Within r2SCAN on HSE06 geometries, Au on Si's site in 3C-SiC [F-43m] (3C polytype, charge +2, spin 1/2, about C3v symmetry, nucleus: C with 3 Si at 1.88 to 1.91 Å and 1 Au at 2.09 Å, 3.45 Å from the atom with the most spin, mean of 3 alike) (remark: in a test radical the isotropic part was over 25% off the all-electron value) is found to have an isotropic HFCC for ¹³C of 8.57 MHz and a dipolar ¹³C hyperfine coupling constant T (A∥ = a_iso + 2T) of 7.54 MHz.

Within r2SCAN on HSE06 geometries, the C-Mg pair (C_i–Mg_C) in cubic carbon (C) [Fd-3m] (charge -1, spin 1/2, about Cs symmetry, nucleus: C with 4 C at 1.50 to 1.56 Å, 2.17 Å from the atom with the most spin, mean of 2 alike) (remark: in a test radical the isotropic part was over 25% off the all-electron value) is found to have an isotropic HFCC for ¹³C of 46.8 MHz and a dipolar ¹³C hyperfine coupling constant T (A∥ = a_iso + 2T) of 4.15 MHz.